DFT results

Within r2SCAN molecular dynamics, the recoil ejection of SO3 from the surface of monolayer MoS2 with 5.7 O per nm² added (kick along the outward normal to the group SO3 as a whole with ligands that it shared with its neighbours, which has 1 S-Mo, 1 S-O and 1 O-Mo bonds to the surface and whose S lies 1.18 Å below the highest atom, 1.40 nm² cell at 0 K) (remark: not checked against measurements) is found to have an estimated residual outward kinetic energy of SO3 after escape, for a recoil energy of 4.912 eV of 1.10 eV and an estimated residual outward kinetic energy of SO3 after escape, for a recoil energy of 8.186 eV of 4.41 eV. An O atom (bonded to 3 In and 1 Zn at 2.09 to 2.49 Å) in a-In–Ga–Zn–O with cation ratio In:Ga:Zn = 2:1:2 (defect-free, quenched sample 6) was studied in r2SCAN (remark: such values missed their lab check; a learned potential made the glass), where its ¹⁷O quadrupole coupling C_Q (eQV_zz/h) equals 4.76 MHz and its η (EFG) equals 0.25. Within r2SCAN+rVV10, a single Ag adatom on the diamond(111)–H surface at full termination, one H per top C site (remark: this method missed its lab check on barriers; a barrier under about 0.01 eV isn't resolved; the search for paths was incomplete; a saddle lies slightly off the traced path) is found to have a lowest hopping diffusion barrier of 0.006 eV. Within r2SCAN+rVV10, a shorted capacitor of polar (Pca21) Hf0.5Zr0.5O2 (111) between Ir(111) electrodes (6 cation planes thick, ordered alloy, fcc Ir strained to fit the film, abrupt single-domain model, polarization counted from cubic fluorite, with 1/2 O added and 1/2 H added for each outermost cation at its top interface, polarized toward the top interface, at the interface that the polarization points toward) (remark: not checked against measurements; the film reconstructed here) is found to have a number of contacts per unit area between film Hf and electrode Ir atoms of 13.3 per nm², a minimum Hf(film)–Ir(electrode) interatomic distance d_min of 3.23 Å, a mean interfacial bond length between film Hf and electrode Ir of 3.57 Å, a number of contacts per unit area between film Zr and electrode Ir atoms of 11.0 per nm², a minimum Zr(film)–Ir(electrode) interatomic distance d_min of 3.45 Å and a mean interfacial bond length between film Zr and electrode Ir of 3.59 Å. a single Rh adatom at a B step (with a triangular microfacet) of Pd(111) was studied in PBEsol (remark: the same calculation in r2SCAN+rVV10 missed its lab check on metal adatoms; the program warned about an electronic state; one such structure, met by chance), where its adsorption energy from the free atom, once it has entered or rearranged the surface equals -5.689 eV. Within PBEsol on rescaled r2SCAN geometries, a free-standing [010] NW (diameter 1.33 nm) of iridium monosilicide (IrSi) (#62) (32 atoms per repeat, as Ir16Si16, 300 K, current along the wire) (remark: not checked against measurements) is found to have a Sharvin conductance of 11.5 G₀, an area-normalized ballistic conductance of 0.643 ×10¹⁵ S/m², a ballistic G/A as a fraction of the bulk value of 0.927 and a bulk-normalized conductivity (CRTA, same τ as bulk) of 0.601. Within ωB97M-V/SMD//B3LYP-D4, the first transition state in the aqueous cleavage of the Si-O bond of SiF3-OSn(OH)3 (a cluster model of a silicate of Sn) by H3PO4 (3 further explicit waters, etchant at 1 mol/L, associative path; at this point: Si-O forms) is found to have a WBI(Si–O_leaving) of 0.87, a net atomic charge of the silicon centre from intrinsic atomic orbitals of 2.05 e, a net atomic charge of the leaving O from IAO population analysis of -1.03 e and a Wiberg bond index of the forming Si–O bond of 0.17. the elementary step *H2O2 → 2 *OH on Rh(111) in the presence of 3.0 preadsorbed CH2CHCH2 species per nm² (1.01 nm² cell) was studied in rev-vdW-DF2 (remark: this method missed its lab check on clean surfaces' barriers; any barrier to entering the layer is left out), where its Ea,app (from the gas-phase reactant) equals -0.56 eV. Within r2SCAN, an ordered alloy with Sb on 1 of 8 As sites in GaAs (F-43m) (neutral Ga8As7Sb cell of symmetry F-43m, in tension along [111], other stresses relaxed) is found to have a min. Ga-As distance at max. stress (neighbors defined at zero strain) of 2.47 Å, a maximum Ga–As bond length at peak stress (bonds as defined in the unstrained crystal) of 2.92 Å, a min. Ga-Sb distance at max. stress (neighbors defined at zero strain) of 2.61 Å and a maximum Ga–Sb bond length at peak stress (bonds as defined in the unstrained crystal) of 2.85 Å. The reaction Al-O + H2 → Al-H + H-O of one molecule with one Al-O bond in amorphous HfAl2O5 (mean over 3 typical bonds) was studied in r2SCAN on r2SCAN+rVV10 geometries (remark: the same calculation in r2SCAN+rVV10 missed its lab check on reaction energies; a learned potential made the glass; the search is unsure in glasses with a metal; many such bonds gave no path; at some sites the attacked bond doesn't fully break), where its ΔE_rxn (vs. free molecule + empty glass, negative = favourable) equals 1.95 eV. A Ga atom (neighbours O at 1.80, 1.83, 1.85 and 1.86 Å; nearest metal Ga at 3.12 Å; 4.22 Å from the defect) at an O vacancy holding one H (charge 0; as H on metal; the missing O was bonded to 3 Ga and 1 Zn; nearest metals Ga at 1.6 Å, Ga at 1.9 Å, Ga at 2.0 Å, Zn at 2.6 Å and Ga at 3.5 Å) in a-GaZnO (Ga:Zn = 5:1) was studied in r2SCAN (remark: not checked against measurements; a learned potential made the glass; this method's Ga and In couplings were 30 to 70% too small in two measured radicals; the isotropic part lacks core polarization; this form is never the stable one in HSE06), where its ⁶⁹Ga Fermi-contact hyperfine constant equals 109 MHz, its gallium-69 principal hyperfine value of least magnitude equals 105 MHz, its intermediate-magnitude principal value of the ⁶⁹Ga hyperfine tensor equals 106 MHz and its largest-magnitude principal value of the ⁶⁹Ga hyperfine tensor equals 115 MHz. the reaction Ir(MeCp)(cod)* → Ir(cyclo[C(CH2)CHCHCHCH])(cod)* + H* on Ir(211) precovered with 1.1 (MeCp) per nm² (1.82 nm² cell, cod: 1,5-cyclooctadiene) was studied in harmonic transition-state theory on r2SCAN+rVV10//rev-vdW-DF2 (remark: the same calculation in rev-vdW-DF2 missed its lab check on clean surfaces' barriers; may be too fast, as any rise to the separated fragments isn't counted), where its log10(sr) at 300 °C, with sr the reactive sticking coefficient without blocking by the layer equals 0.0. Within rev-vdW-DF2, the reaction MoBr4* + Si* → MoBr3* + SiBr* on Si-terminated Mo5Si3(110) (remark: this method puts whole depositions too far uphill) is found to have an energy change of the surface reaction, each species adsorbed on its own of -1.95 eV. Within rev-vdW-DF2, an ordered monolayer of the alcohol C10H5F17O (R-OH → RO* + ½ H2, R = 1H,1H,2H,2H-perfluorodecyl) on bare Cu(111) surface (3.04 molecules per nm², 1 per cell) (remark: this kind of calculation missed its lab check; such changes were mostly too negative) is found to have a work function shift relative to the uncoated surface of -0.21 eV. Within HSE06 (relaxed in HSE06) + transition-state theory with r2SCAN prefactors, interstitial H in non-crystalline In-Ga oxide of metal ratio In:Ga = 2:1 (mean over samples) (remark: a learned potential made the glass; the activation energy is too high, to judge by measurements) is found to have a log₁₀(D / cm² s⁻¹) at 100 °C for EF = E_CBM, including trapping at q = -1 of -18.4. Within harmonic transition-state theory on rev-vdW-DF2, CH3N(CH)CH2CH2N(CH3)CH3* → CH3N(CH3)CH2CH2NCH3* + CH* on Al-terminated Ni2Al3(10-11) (remark: this method missed its lab check on barriers) is found to have a log10(kf/s⁻¹) at 200 °C of 5.7, a log10(kf/s⁻¹) at 300 °C of 7.1, a log10(kf/s⁻¹) at 400 °C of 8.1 and a 300 °C reverse rate constant per site at unit coverages, log10(k/s⁻¹) of -8.6. antipolar orthorhombic (Pbca) HfO2 with Ba on 6.25% of the cation sites and compensating vacancies on 3.12% of the O sites (clamped to the polar phase's (001) plane at 0% biaxial strain, in its own lowest orientation, one quasi-random Hf30Ba2O62 cell) was studied in r2SCAN+rVV10 (remark: not checked against measurements), where its relative energy with respect to the ferroelectric Pca2_1 film equals -26.3 meV per formula unit. Within LAK on r2SCAN geometries, an O atom (bonded to 2 In and 2 Zn; 2.49 Å from the defect) at an O vacancy with one H 2.6 Å away (charge -1; as H on metal; the missing O was bonded to 2 In and 2 Zn; the metals nearest to the vacant site are Zn at 1.6 Å, In at 1.9 Å, In at 2.1 Å, Zn at 2.5 Å and Zn at 3.5 Å) in a-In–Ga–Zn–O with cation ratio In:Ga:Zn = 2:1:1 (remark: such values missed their lab check; a learned potential made the glass; metals trap two of the electrons, and in HSE06 such forms are almost never as stable as charge +1) is found to have a ¹⁷O quadrupole coupling C_Q (eQV_zz/h) of 2.34 MHz. A Ga atom (neighbours O at 1.81, 1.89 and 1.90 Å; H at 1.62 Å; nearest metal Ga at 2.98 Å; 1.62 Å from the defect) at an O vacancy holding one H (charge +1; as H on metal; the missing O was bonded to 1 Ga and 3 Zn; nearest metals Ga at 1.8 Å, Zn at 2.3 Å, Zn at 2.4 Å, Zn at 2.5 Å and Zn at 3.6 Å) in a-GaZnO (Ga:Zn = 1:2) was studied in r2SCAN (remark: such values missed their lab check; a learned potential made the glass; the sign means little, as η is near 1), where its C_Q (e²qQ/h) of ⁷¹Ga equals -12.2 MHz and its η (EFG) equals 0.99. Within HISS, interstitial chlorine in amorphous InGaZnO4 (at a site where it rests at charge -1 as a chloride ion, with Cl bonded to Ga at 2.47 Å, In at 2.67 Å, Zn at 2.76 Å, In at 2.97 Å, Fermi level at the conduction band minimum, against ½Cl2) (remark: a learned potential made the glass; not checked against measurements; one site in one model) is found to have a charged-state formation energy (q = -1) of -1.36 eV. AlMe2(OiPr) adsorbed on a free monolayer of WS2 (coverage 0.72 per nm², intact) was studied in ωB97M-V//r2SCAN+rVV10 (remark: not checked against measurements; counts from the monomer, though the vapour can be largely dimers), where its adsorption energy, negative when adsorption is favourable equals -0.78 eV. the reaction Mo(cyclo[CCHCHCHCH])(Cp)* → Mo(Cp)* + cyclo[CCHCHCHCH]* on Mo(111) was studied in optB88-vdW//rev-vdW-DF2 (remark: this method puts whole depositions too far uphill; an adsorbate's ring lies on the surface, and has nearly left its metal), where its energy change of the surface reaction, each species adsorbed on its own equals -0.36 eV. In2O3 in the Ia-3 structure with 2.08% substitution of O by I (9.5×10²⁰ cm⁻³) (periodic array of neutral dopants, at the undoped r2SCAN lattice, no spin-orbit coupling) was studied in LAK on r2SCAN geometries (remark: not checked against measurements), where its cell volume times rms matrix element of the dopant potential between conduction states separated by 0.62 Å⁻¹ and lying 1.21 eV from the band edge equals 31 eV Å³. a HfSe2-supported HfSSe layer (Se-Hf-S bottom to top) in the registry halfway between AbC AcB and AbC BaC (sites lettered from the bottom, anions in capitals, strained to a common lattice) was studied in HSE06-D3(BJ) on r2SCAN+rVV10 geometries (remark: not checked against measurements; sensitive to the layer spacing, which this method didn't relax), where its total energy minus that of the AbC AcB-stacked structure equals 22.88 meV per unit cell.